elementary step HCOOH* → CHOH* + O* on O-covered Mo(110) with 10.7 preadsorbed O atoms per nm², 1.12 nm² cell / r2SCAN+rVV10//rev-vdW-DF2 (remark: the same calculation in rev-vdW-DF2 missed its lab check on clean surfaces' barriers; the layer has a lower arrangement that the search missed; the barrier may be far too high, as the path may not begin at the reactant's lowest pose; counts from the reactant's rearranged layer; the top may be too high, as its layer is in a higher form than the reactant's; any barrier to entering the layer is left out) / transition-state energy relative to the gas-phase reactant: -0.13 eV
the reaction Ru(cymene)(chd)* → Ru(cyclo[C(C(CH3)2)CHCHC(CH3)CHCH])(chd)* + H* on Ru(0001) precovered with 5.0 H per nm², 1.59 nm² cell, chd: 1,3-cyclohexadiene, cymene: p-cymene / RPBE//rev-vdW-DF2 (remark: the search may have missed a lower arrangement of the layer; any barrier to entering the layer is left out) / transition-state energy relative to the gas-phase reactant: 1.67 eV